Compound & Symmetry & Case & Method & Vacuum work function [eV] \\
\hline
Ca2Mg3Ir & P6_3/mmc & (10-10) slab, thickness t = 10.2 Å & r2SCAN & 2.93 \\
ReGa3 & P42/mnm & (100) surface, 9.7 Å film & r2SCAN & 4.41 \\